Computed values

Mo/Cu(111) (single adatom, B step, triangular microfacet); transition-state theory on PBEsol with r2SCAN+rVV10's prefactor (remark: the same calculation in r2SCAN+rVV10 missed its lab check on barriers; the adatom is metastable, as it's lower once it enters or rearranges the surface); step-down hop rate per path at 25 °C: 1.3 s⁻¹; step-down hop rate per path at 100 °C: 330 s⁻¹; step-down hop rate per path at 250 °C: 190000 s⁻¹; step-down hop rate per path at 400 °C: 6.3e+06 s⁻¹
single adsorbed Ru atom at a B step on Ru(0001) with a triangular microfacet and an ordered Ge in every third edge site; transition-state theory on PBEsol (remark: the same calculation in r2SCAN+rVV10 missed its lab check on barriers; the adatom is metastable, as it's lower once it enters or rearranges the surface; functionals disagree on its spin; the added element's arrangement is assumed); step-down hop rate per path at 25 °C: 7.9 s⁻¹; step-down hop rate per path at 100 °C: 1600 s⁻¹; step-down hop rate per path at 250 °C: 720000 s⁻¹; step-down hop rate per path at 400 °C: 2.1e+07 s⁻¹